an O vacancy with added H near the interface of amorphous ZrO2 on amorphous Al2O3 (0.9 Å into the amorphous Al2O3 from interface 1) was studied in HSE (remark: one site in one model; shallow levels aren't counted; the passivant doesn't stay bonded at the defect; a nearby site is lower; a lower state of another sort isn't counted; includes a wider rearrangement of the stack; its depth differs with its charge), where its equilibrium charge state for E_F = E_VBM of a-ZrO2 equals 3 e and its q(E_F = E_CBM), a-ZrO2 equals 0.00 e.